{"formula": "bare diamond(100) with an (2×1) reconstruction of symmetric dimers", "case": "Cl atom (bonded to Hf, and to C of the surface) of intact adsorbed HfCl4, coverage = 0.99/nm2", "xc": "r²SCAN on r²SCAN+rVV10 geometries", "remark": "a lower magnetic state wasn't used", "Bader charge of Cl (ground state) [e]": -0.30, "Bader charge of Cl (with the core hole, counting its charge) [e]": 0.18, "adsorbate's gain of Bader electrons with the core hole (which overstates the charge transfer)": 0.39}
{"formula": "monoclinic HfO2", "sg": "P21/c", "case": "W on Hf's site next to a vacancy of O, charge -2, spin 1, on the O site with 3 Hf at a mean 2.08 Å, about C1 symmetry, nucleus: W with 4 O at 2.06 to 2.18 Å and 2 Hf at 2.75 to 2.77 Å, part of the defect and with the most spin", "xc": "r²SCAN on HSE06 geometries", "remark": "transition-metal guests' couplings missed their lab check; the ground state is unsure; the orbital term is left out, and may be large; the isotropic part lacks core polarization; in a test radical the isotropic part was over 25% off the all-electron value", "axial ¹⁸³W hyperfine coupling b (A∥ = a + 2b) [MHz]": 10.6}
{"formula": "clean Ru(0001)", "case": "band of the rock of CH3 bonded to N (mixed with the antisymmetric N-C stretch of CH3 bonded to N; the 2nd highest in wavenumber of 4 such; 10 modes per cell) at the reacting site after the step Hf(NMe2)4 → Hf(NMe2)3* + NMe2*, 1.0 nm² surface cell", "xc": "rev-vdW-DF2", "remark": "not checked against measurements; the product may have lower forms", "infrared intensity (per cell, field normal to the surface) [km/mol]": 2.2}
{"formula": "underdense amorphous InGaZnO4 of density 5.24 g/cm³", "case": "O atom (bonded to 2 Ga and 1 Zn; 3.55 Å from the defect) at an O vacancy with one H 2.5 Å away (charge -1; as H on metal; the missing O was bonded to 1 In and 2 Zn; the metals nearest to the vacant site are Zn at 1.2 Å, In at 1.9 Å, Zn at 2.8 Å, Ga at 3.1 Å and Ga at 3.4 Å)", "xc": "LAK on r²SCAN geometries", "remark": "such values missed their lab check; a learned potential made the glass; metals trap two of the electrons, and in HSE06 such forms are almost never as stable as charge +1", "quadrupole coupling C_Q of ¹⁷O [MHz]": 5.43}
{"formula": "InP(110) surface without adsorbates", "case": "reaction N (adatom) + P (top layer) → N (top layer) + P (adatom) (incorporation of an adatom), 1.47 nm² supercell", "xc": "r²SCAN+rVV10", "Bader charge of the N atom (as an adatom) [e]": -1.57}
{"formula": "clean Si(001)-2x1 with its in-plane lattice constant changed by +3.0%", "case": "reaction Pb (adatom) + Si (top layer) → Pb (top layer) + Si (adatom) (incorporation of an adatom), 2.51 nm² supercell", "xc": "HSE06-D3(BJ)//r²SCAN+rVV10", "remark": "not checked against measurements", "incorporation energy (negative if favourable) [eV]": 0.17}
{"formula": "a-Al2O3 (7.2 OH/nm²)", "case": "Si atom (in a molecule with no bond to the surface; bonded to 3 H and N; one of 3 alike) of intact adsorbed trisilylamine, coverage = 0.90/nm2", "xc": "PBEsol ΔSCF on r²SCAN+rVV10 geometries", "remark": "not checked against measurements; one small patch, and a learned potential made the glass; the surface is metastable, as it has a lower form", "core-level Si 2p3/2 binding-energy shift (relative to Si bonded to 3 H and N in gaseous SiH3(NSi2H6)) [eV]": -1.39}
{"formula": "wurtzite AlN", "sg": "P63mc", "case": "interstitial O, net spin 1 μB at charge +1 and 0 μB at charge 0", "xc": "DD-r²SCAN", "remark": "the same atoms are lower as another defect; such values missed their lab check", "vertical emission energy if radiative (electron capture at charge +1) [eV]": 3.65, "vertical photoionization energy (electron release from charge 0) [eV]": 6.59, "vertical emission energy if radiative (hole capture at charge 0) [eV]": 0.05, "vertical photoionization energy (hole release from charge +1) [eV]": 2.99}
{"formula": "amorphous In-Ga oxide (In:Ga = 1:2)", "case": "In atom (bonded to 6 O; 3.95 Å from the defect) at interstitial H (charge +1; as a hydroxyl; nearest metals Ga at 2.4 Å, Ga at 2.5 Å, In at 3.0 Å, Ga at 3.2 Å and Ga at 3.3 Å)", "xc": "HSE06 on r²SCAN geometries", "remark": "such values missed their lab check, which had only other elements; a learned potential made the glass; includes a lasting rearrangement of the glass", "quadrupole coupling C_Q of ¹¹⁵In [MHz]": 143}
{"formula": "isolated Ta adatom on strained Cu(111) (in-plane εxx = εyy = −1.5%)", "xc": "transition-state theory on RPBE with r²SCAN+rVV10's prefactor", "remark": "not checked against measurements; only a scale, as the barrier is under 3 kT", "rate per path of hopping in the easiest direction (25 °C) [s⁻¹]": 3.8e+11, "rate per path of hopping in the easiest direction (100 °C) [s⁻¹]": 5.1e+11, "rate per path of hopping in the easiest direction (250 °C) [s⁻¹]": 7.1e+11, "rate per path of hopping in the easiest direction (400 °C) [s⁻¹]": 8.5e+11}
{"formula": "ZB gallium arsenide", "case": "boron in an interstitial position, q = -1, defect density 1×10²⁰ cm⁻³, without phonon-carrier scattering", "xc": "HSE06 (partly with r²SCAN force constants) + T-matrix and Boltzmann transport", "remark": "the same calculation in r2SCAN missed its lab check on dopants that give free carriers; the defect's scattering is probably a little low; from a small supercell, whose images affect the defect strongly", "lattice thermal conductivity at 200 K [W/(m K)]": 21.7, "lattice thermal conductivity at 400 K [W/(m K)]": 13.7, "lattice thermal conductivity at 600 K [W/(m K)]": 10.4}
{"formula": "gas-phase abstraction Ir(MeCp)(chd) + F → Ir(cyclo[C(CH2)CHCHCHCH])(chd) + HF", "case": "chd: 1,3-cyclohexadiene", "xc": "PBE0-D3(BJ)//ωB97X-D3(BJ)", "remark": "the same calculation in ωB97M-V missed its lab check on transition metals' reaction enthalpies", "reaction enthalpy at 298 K [kJ/mol]": -177.2}